compound, symmetry, case, method, remark, result
titanium diboride, "P6/mmm, hexagonal", vanadium at the Ti position, DFT (r2SCAN), -, q_Bader(V) 1.31 e; local magnetic moment on V 0 μB; relaxation volume -2.2 Å^3; closest V-B contact 2.36 angstrom; closest V-Ti contact 3.02 angstrom
hafnium diboride, "P6/mmm, hexagonal", "vanadium diffusion via vacancies, replacing hafnium, with a hafnium-site vacancy as its partner", DFT (r2SCAN), -, "net atomic charge of V from Bader analysis, lowest-energy state 1.25 e; m_V, lowest-energy state 0 μB; ΔV_rel (ground state) -8.8 Å^3; d_min(V-B) in the lowest-energy configuration 2.46 angstrom; d_min(V-Hf) in the lowest-energy configuration 3.11 angstrom"
isolated V atom on free-standing monolayer 1H-MoS₂ with one ring bounded by three vacant S columns, -, relaxed adsorption geometry, r²SCAN+rVV10, -, QTAIM charge of V 0.73 e; local magnetic moment on the V atom from Hirshfeld partitioning 0.39 μB; N↑ − N↓ 1 μB; shortest V–Mo distance d_min 2.39 angstrom; shortest V–S distance d_min 2.49 angstrom
nickel monosilicide, "Pnma, orthorhombic", vanadium at the Si position, DFT (r2SCAN), -, q_Bader(V) 1.12 e; local magnetic moment on V 1.81 μB; relaxation volume 2.4 Å^3; closest V-Ni contact 2.35 angstrom; closest V-Si contact 2.65 angstrom
vanadium in place of an ruthenium atom in amorphous Ru₇₂B₂₈, -, mean of the per-site values, DFT (r2SCAN), a learned potential made the glass, QTAIM charge of V 1.22 e; V Bader volume 8.7 Å^3; V magnetic moment 0 μB; distance from V to its nearest neighbor 2.25 angstrom
one V atom on free-standing monolayer 1H-WS2 with two neighbouring empty S columns, -, where it lands, r²SCAN+rVV10, -, QTAIM charge of V 0.85 e; local magnetic moment on the V atom from Hirshfeld partitioning 0.98 μB; N↑ − N↓ 1 μB; shortest V–S distance d_min 2.41 angstrom; shortest V–W distance d_min 2.43 angstrom
IrO2, P42/mnm, interstitial V, DFT (r2SCAN), -, q_Bader(V) 1.75 e; local magnetic moment on V 1.05 μB; relaxation volume 12.3 Å^3; closest V-O contact 1.89 angstrom; closest V-Ir contact 2.45 angstrom
copper dialuminide, "I4/mcm, tetragonal", "vanadium diffusion via vacancies, replacing aluminum, with an aluminum-site vacancy as its partner", DFT (r2SCAN), -, net Bader charge of the V atom in the transition state 0.64 e; transition-state vanadium magnetic moment 2.41 μB; relaxation volume ΔV_rel at the transition state -1.3 Å^3; shortest V–Cu separation in the transition-state geometry 2.66 angstrom; shortest V–Al separation in the transition-state geometry 2.67 angstrom
an extra V atom in amorphous NbN, -, "relaxed from the largest voids, mean over sites", DFT (r2SCAN), a learned potential made the glass, "Bader effective charge of V at its stable site, positive for electron loss 1.16 e; volume of the Bader basin of V at its resting site 9.6 Å^3; atomic magnetic moment of V at a local energy minimum 0.4 μB; first-neighbour distance of the V atom at its local energy minimum 2.00 angstrom"
tungsten hemicarbide, "P3̄1m, trigonal", vanadium hopping between interstitial positions, DFT (r2SCAN), -, net Bader charge of the V atom in the transition state 0.77 e; transition-state vanadium magnetic moment 0 μB; relaxation volume ΔV_rel at the transition state 15.4 Å^3; shortest V–C separation in the transition-state geometry 2.13 angstrom; shortest V–W separation in the transition-state geometry 2.32 angstrom
one V atom on free-standing monolayer 1T-HfSe2 with one Se vacancy in the upper face, -, where it lands from below, r²SCAN+rVV10, -, QTAIM charge of V 0.63 e; shortest V–Se distance d_min 2.37 angstrom; shortest V–Hf distance d_min 2.88 angstrom